Computed values

With r2SCAN+rVV10, we obtain for a shorted capacitor of wurtzite Al0.67Sc0.33N (0001) between Pt(111) electrodes (8 cation planes thick, ordered alloy with zigzag chains of the rarer cation, fcc Pt strained to fit the film, abrupt single-domain model, with Ga in place of all the outermost cations at its top interface, polarized away from the top interface, planes counted from the interface that the polarization points away from) (remark: not checked against measurements) an avg. cation Bader charge, cation plane no. 7 of 2.24 e and an avg. cation Bader charge, cation plane no. 8 of 2.20 e. With r2SCAN+rVV10, we obtain for a bilayer of GaSe-type Ga2SSe (Se-Ga-Ga-S from the bottom) on ZrS2 with its upper layer shifted 1/6 of the cell's long diagonal from AbC CbbC stacking (letters read from the bottom, capitals for anions, all layers strained to one lattice, AbC AccA stacking at 1/3) (remark: not checked against measurements) an energy relative to AbC AccA stacking of 42.65 meV per unit cell, an interlayer distance between facing atomic planes of 3.466 Å and a potential step (top vacuum minus bottom vacuum) of -88.0 mV. With optB88-vdW//rev-vdW-DF2, we obtain for N(CH$_{3}$)$_{3}$ on Al-terminated NiAl(100) (remark: the same calculation in rev-vdW-DF2 missed its lab check on binding energies) an adsorption Gibbs free energy ΔG$_{ads}$(T, p) at T = 200 °C and p = 10 Pa, harmonic approximation of 0.06 eV, an adsorption Gibbs free energy ΔG$_{ads}$(T, p) at T = 300 °C and p = 10 Pa, harmonic approximation of 0.31 eV and an adsorption Gibbs free energy ΔG$_{ads}$(T, p) at T = 400 °C and p = 10 Pa, harmonic approximation of 0.56 eV. With HSE06 ΔSCF, we obtain for a Zn atom (bonded to 4 O at 1.94 to 2.14 Å; 2.8 Å from the defect's centre; 0.4 Å into the amorphous InGaZn4O7 from the interface) at an O vacancy with added F (charge +1; 1.0 Å into the amorphous InGaZn4O7 from the interface) in a stack of bilayer of a-Al$_{2}$O$_{3}$ on top of a-InGaZn$_{4}$O$_{7}$ (remark: atoms' shifts narrowly missed their lab check; one small model of the interface; includes a wider rearrangement of the stack) a Zn 2p binding energy shift relative to the average inside the defect-free amorphous InGaZn$_{4}$O$_{7}$ of 1.18 eV. Calculations on diamond:B (Fd-3m host, 3.12% B occupancy of the C sites, 5.5×10²¹ dopants per cm³) (periodically repeated neutral dopants, lattice constants fixed at the undoped r2SCAN values, no SOC) with r2SCAN (remark: not checked against measurements) yield a Fermi level position below the valence band maximum of the undoped host at the same hole concentration with a jellium background of 0.824 eV. Calculations on isomerization of the cyclic adsorbate cyclo[C(CH$_{3}$)(O)CHCHCHCH]* to ring-opened CH$_{3}$C(O)CHCHCHCH* on Pt(111) with harmonic transition-state theory on rev-vdW-DF2 (remark: this method missed its lab check on barriers) yield a log10 k$_{f}$(200 °C) in s⁻¹ of 5.3, a log10 k$_{f}$(300 °C) in s⁻¹ of 6.8, a log10 k$_{f}$(400 °C) in s⁻¹ of 7.9 and a log10 k$_{r}$ (s⁻¹) for the reverse reaction at 300 °C of 2.4. With r2SCAN+rVV10, we obtain for polar orthorhombic Hf$_{0.25}$Zr$_{0.75}$O$_{2}$ (space group 29) with cation-site Sr at 3.12% and compensating O vacancies on 1.56% of the O sublattice (zero stress, one Zr$_{24}$Hf$_{7}$SrO$_{63}$ SQS supercell, coherent switching path through the t-phase) an average displacement of the anions with respect to the cations of 0.528 Å and a Z* of an anion averaged over its travel of -1.97 e. With r2SCAN on HSE06 geometries, we obtain for $\mathrm{Ga_{Si}}$-$\mathrm{S_{O}}$ in low quartz (silicon(IV) oxide) (charge 0, spin 1/2, about C1 symmetry, nucleus: O with 2 Si at 1.59 to 1.62 Å, 3.02 Å from the atom with the most spin) a nuclear quadrupole coupling constant of ¹⁷O of -5.06 MHz and a spin-up minus spin-down electron count in the atom's Voronoi cell of 0.031 electrons.